Simulation summary

Q: What does HSE06 give for RbNaCuP (P21/m)?
A: The energy of formation is -0.38 eV per atom.

Q: What does HSE06 give for the (110) surface of HgZnTe2 (I-42d) (8.9 Å film)?
A: The mean distance to the nearest neighbour is 2.662 Å, the distance between the film's outermost nuclei is 7.377 Å and the shortest distance between two atoms is 2.595 Å.

Q: What does PET-OMat-S (machine-learned potential) give for As_Se (next to 3 Hf) in trigonal Hf2ZrS4Se2 (#156) (sublattice concentration 1/8) (remark: doubtful: it includes the strain energy of another functional's geometry)?
A: The substitution energy is 2.16 eV.

Q: What does HSE06 give for the (100) surface of tetragonal BaMnP (#129) (3.8 Å slab) (remark: doubtful: it includes the strain energy of another functional's geometry)?
A: The surface energy is 0.68 J/m².

Q: What does HISS give for the (110) surface of RhCoZnSn (F-43m) (6.4 Å film)?
A: The calculated band gap is 0.00 eV.

Q: What does r2SCAN+D3(BJ) give for a sheet of HfTa2SnSe8 (P2/m) (2 layers)?
A: The work function is 5.29 eV.

Task: estimate the PBEsol result for neutral v_Ta in tetragonal Ta4AlGe (#97) (24 atoms per supercell, pure elements as reference).
Answer: defect formation energy 2.74 eV

Q: What does EV93 give for Te_Zn in perovskite ZnGeO3 (#62) (sublattice concentration 1/8)?
A: The calculated widest gap near the Fermi level is 1.931 eV and the calculated gap between filled and empty levels is 1.931 eV.

Q: What does HSE06 give for Pr_La in orthorhombic perovskite LaGaO3 (sublattice concentration 1/8)?
A: The calculated gap between filled and empty levels is 4.986 eV, the net spin moment of the cell is 2 μB and the largest spin moment on one atom is 1.899 μB.

Q: What does PET-MAD-S 1.6 (machine-learned potential) give for BaRuRhP2 (I-4m2)?
A: The shear modulus (Hill average) is 45.85 GPa, the Young's modulus (Hill average) is 116.7 GPa, the elastic constant C11 is 188.8 GPa, the elastic constant C12 is 61.71 GPa, the elastic constant C13 is 45.06 GPa and the elastic constant C33 is 115.3 GPa.

Task: estimate the PBEsol result for Hf substituting for Ta (site 2 of 3) in Ta6NbN7 (Pm) (1 in 12).
Answer: substitution energy -0.20 eV

Task: estimate the r2SCAN result for cubic FeRh2In (#225).
Answer: lattice constant a 6.206 Å

Q: What does PBEsol give for the (110) surface of zinc-blende ZnPo (20.0 Å slab)?
A: The ionization potential is 4.64 eV.

Q: What does r2SCAN give for a neutral Mg vacancy (next to 2 Mg and 6 Pd) in Mg4Pd3 (R-3) (28-atom cell)?
A: The density of states within about 0.4 eV of the Fermi level is 0.375 states/eV per atom.

Q: What does HSE06 give for neutral N_i in orthorhombic MgRhIn2 (#63) (24 atoms per supercell, pure elements as reference) (remark: doubtful: it includes the strain energy of another functional's geometry)?
A: The defect formation energy is 1.18 eV.

Q: What does HSE06 give for tetragonal Ba5Au2O8 (#139)?
A: The energy of formation is -1.95 eV per atom.

Q: What does MACE-MPA-0 (machine-learned potential) give for a neutral Zr vacancy (site 1 of 5) in HfZr12Al3 (P4/mmm) (32-atom cell, from the pure elements)?
A: The defect formation energy is 2.57 eV.

Q: What does PBEsol give for neutral v_Sc in monoclinic Sc2Au2Zn3 (#12) (supercell of 28 atoms)?
A: The density of states within about 0.4 eV of the Fermi level is 0.549 states/eV per atom.

Q: What does sX-LDA give for O substituting for N (site 1 of 2) in Ba2CN2BrI (Cm) (1 in 8)?
A: The calculated widest gap near the Fermi level is 4.191 eV and the calculated gap between filled and empty levels is 0.000 eV.

Q: What does SevenNet-l3i5 (machine-learned potential) give for orthorhombic Mn8GaGe3 (#38) (remark: doubtful: it relaxed to a cell whose proportions differ from the given one's by over 8%)?
A: The transverse speed of sound in a polycrystal is 2.753 km/s and the elastic Debye temperature is 391.0 K.

Q: What does r2SCAN give for the (010) surface of monoclinic BaScCuSe3 (#11) (8.0 Å slab)?
A: The surface energy is 0.56 J/m².

Task: estimate the HSE06 result for As_P in tetragonal TaPO5 (#129) (sublattice concentration 1/8).
Answer: calculated widest gap near the Fermi level 5.466 eV and calculated gap between filled and empty levels 5.466 eV

Q: What does TM give for triclinic Au2SeCl2 (#2) (remark: doubtful: the gap is so narrow that the bands may be inverted)?
A: The mean electron mass is 0.58 electron masses.

Q: What does r2SCAN+rVV10 give for Y6S3Te5Se (Cm) (remark: doubtful)?
A: The mean electron mass is 0.60 electron masses.

Q: What does HSE06 give for orthorhombic Ca2MgO3 (#71)?
A: The lattice constant a is 3.237 Å, the lattice constant b is 4.675 Å and the lattice constant c is 9.792 Å.

Task: estimate the PBEsol result for the (11-20) surface of ZrNbCAs (P-3m1) (6.7 Å film).
Answer: density of states within about 0.2 eV of the Fermi level 0.444 states/eV per atom

Q: What does HSE06 give for neutral v_Ir (next to 8 Al, 5 Ir and 1 Pt) in tetragonal Ir3PtAl4 (#123) (32 atoms per supercell, pure elements as reference) (remark: doubtful: it includes the strain energy of another functional's geometry)?
A: The defect formation energy is 2.41 eV.

Task: estimate the r2SCAN+D3(BJ)+SOC result for I substituting for Se (next to 6 Bi) in Bi5SbSe2Te7 (P1) (1 in 4) (remark: doubtful: it includes the strain energy of another functional's geometry).
Answer: substitution energy 0.07 eV

Q: What does PBEsol give for the (001) surface of monoclinic AgBS2 (#15) (4.6 Å slab)?
A: The ionization potential is 6.17 eV.

Q: What does PBEsol give for the (100) surface of orthorhombic CaMnOS (#36) (3.7 Å slab) (remark: not the ground state; doubtful: the cells may differ in a second way, such as a distortion that only some of them made, so their differences needn't come from the stated change)?
A: The electron affinity is 3.02 eV.

Task: estimate the SevenNet-l3i5 (machine-learned potential) result for orthorhombic NaLi2Nb3Rh3In3 (#44).
Answer: shear modulus (Hill average) 18.54 GPa, Young's modulus (Hill average) 53.52 GPa, highest zone-centre vibration of the computed cell 394.2 cm⁻¹, energy of mixing from LiNbRhIn and NaNbRhIn in the F-43m structure -10.45 meV/atom, Poisson's ratio (Hill average) 0.444 and longitudinal speed of sound in a polycrystal 4.768 km/s

Q: What does r2SCAN give for the (010) surface of α-Rb2Te (#62) (8.2 Å slab)?
A: The surface energy is 0.26 J/m².